We ran GGA-PBEsol on trigonal InSiCN (P3m1, trigonal) and found that its hole conductivity effective mass (directional harmonic mean) is 0.530 m₀, its G$_{Hill}$ is 98.75 GPa, its aggregate Young's modulus Y (VRH) is 248.6 GPa, its elastic stiffness constant C$_{11}$ is 310.5 GPa and its elastic stiffness constant C$_{12}$ is 96.31 GPa. When triclinic Sc$_4$In$_3$GaO$_{12}$ (P-1, triclinic) is calculated with GGA-PBEsol (remark: doubtful), the hole conductivity effective mass (directional harmonic mean) is 1.891 m₀. When monoclinic Li$_2$ThGeS$_4$ (P2/m, monoclinic) is calculated with revTPSS, the hole conductivity effective mass (directional harmonic mean) is 0.384 m₀. We ran vdW-DF2 on rhombohedral KGaC$_2$O$_6$ (R-3, rhombohedral) (remark: doubtful) and found that its hole conductivity effective mass (directional harmonic mean) is 5.208 m₀. We ran MS1 on tetragonal Al$_2$S$_2$Te (I4$_1$md, tetragonal) and found that its hole conductivity effective mass (directional harmonic mean) is 1.888 m₀. When tetragonal Ba$_2$AgAsO$_6$ (I4/m, tetragonal) is calculated with r²SCAN+rVV10, the hole conductivity effective mass (directional harmonic mean) is 2.734 m₀. When tetragonal NaInGa$_2$S$_4$ (I4/m, tetragonal) is calculated with DFT-LDA, the hole conductivity effective mass (directional harmonic mean) is 1.343 m₀ and the highest zone-center phonon frequency of the computed cell is 380.1 1/cm. We ran AM05 on monoclinic strontium scandate (P2$_1$/m, monoclinic) (remark: doubtful) and found that its hole conductivity effective mass (directional harmonic mean) is 1.045 m₀. We ran HSE on monoclinic Sr$_5$N$_2$S$_2$ (C2/m, monoclinic) and found that its hole conductivity effective mass (directional harmonic mean) is 2.154 m₀, its G$_{Hill}$ is 26.56 GPa, its aggregate Young's modulus Y (VRH) is 68.12 GPa, its Poisson's ratio (Hill) is 0.282, its longitudinal acoustic velocity (polycrystalline average) is 4.737 km s⁻¹ and its v$_t$ (polycrystal) is 2.609 km s⁻¹. We ran r²SCAN on triclinic MgPbSeS (P1, triclinic) and found that its hole conductivity effective mass (directional harmonic mean) is 0.740 m₀. When triclinic InB$_4$PSb$_3$As (P1, triclinic) is calculated with r²SCAN, the hole conductivity effective mass (directional harmonic mean) is 0.209 m₀, the highest zone-center phonon frequency of the computed cell is 640.5 1/cm and the energy relative to the composition-weighted average of InB$_4$PSb$_4$ and InB$_4$PAs$_4$ in their I-4 forms is 18.73 meV/atom. When trigonal BaAl$_2$Ge$_2$O$_8$ (P-3, trigonal) is calculated with SCAN (remark: doubtful), the hole conductivity effective mass (directional harmonic mean) is 6.415 m₀. When monoclinic scandium niobate (P2$_1$/c, monoclinic) is calculated with LAK, the hole conductivity effective mass (directional harmonic mean) is 2.835 m₀. We ran GGA-PBEsol on tetragonal Na$_2$SrSnS$_4$ (I-42m, tetragonal) and found that its hole conductivity effective mass (directional harmonic mean) is 0.895 m₀. When cubic BaCaAuBi (F-43m, cubic) is calculated with GGA-PBEsol, the hole conductivity effective mass (directional harmonic mean) is 0.300 m₀, the G$_{Hill}$ is 12.06 GPa, the aggregate Young's modulus Y (VRH) is 32.93 GPa, the elastic stiffness constant C$_{11}$ is 75.12 GPa and the elastic stiffness constant C$_{12}$ is 23.34 GPa. We ran r²SCAN on trigonal LiZnBiF$_6$ (P3, trigonal) and found that its hole conductivity effective mass (directional harmonic mean) is 2.511 m₀. When B4N3P (Cm) is calculated with r²SCAN, the hole conductivity effective mass (directional harmonic mean) is 0.309 m₀. We ran rVV10 on rhombohedral In$_2$PbBr$_6$ (R3, rhombohedral) and found that its hole conductivity effective mass (directional harmonic mean) is 1.426 m₀, its G$_{Hill}$ is 5.08 GPa, its aggregate Young's modulus Y (VRH) is 13.34 GPa, its elastic stiffness constant C$_{11}$ is 21.30 GPa and its elastic stiffness constant C$_{12}$ is 8.10 GPa. When tetragonal Li$_4$IClBr$_2$ (I-4, tetragonal) is calculated with vdW-DF-cx (remark: doubtful), the hole conductivity effective mass (directional harmonic mean) is 1.931 m₀. When rhombohedral NaRhTe$_2$ (R-3m, rhombohedral) is calculated with r²SCAN+D3(BJ)-ATM, the hole conductivity effective mass (directional harmonic mean) is 0.626 m₀. When triclinic Na$_2$Al$_2$Se$_3$S (P1, triclinic) is calculated with r²SCAN (remark: doubtful), the hole conductivity effective mass (directional harmonic mean) is 0.657 m₀. We ran PBEsol+D3(BJ) on orthorhombic CaAu$_2$GeS$_4$ (I222, orthorhombic) and found that its hole conductivity effective mass (directional harmonic mean) is 0.572 m₀. We ran r²SCAN+rVV10 on CsTaTeO6 (P312) and found that its hole conductivity effective mass (directional harmonic mean) is 1.772 m₀. When orthorhombic Zn$_4$SSe$_2$Te (Amm2, orthorhombic) is calculated with r²SCAN, the hole conductivity effective mass (directional harmonic mean) is 0.278 m₀.